According to DFT-r2SCAN, rocksaline MgWN2 has an energy above competing phases of -198 meV/atom. According to DFT-r2SCAN, TaNbC [Pca2_1] has a volume of 14 Å³/atom. According to DFT-r2SCAN, CuCdScS3 [R3m] has a density of 4.31 g/cm³, an energy above competing phases of 57 meV/atom and a cohesive energy of 4.18 eV/atom. At the DFT-r2SCAN level, the (103) facet of Ti2Cu2GeSi [Pmn2_1] shows a surface energy of 1.9 J/m2.